Calculated properties

Mo in Im-3m, Al-P pair (Al on Mo's site and P on Mo's site), 108-site supercell, 5.22 Å apart, on lattice sites 5.23 Å apart, sharing no host neighbours by RPBE on rescaled r²SCAN geometries (remark: the same calculation in r2SCAN missed its lab check on indium's pairs in Cu and Ag; may not be converged with the k-mesh) => binding energy (positive if they attract) 0.023 eV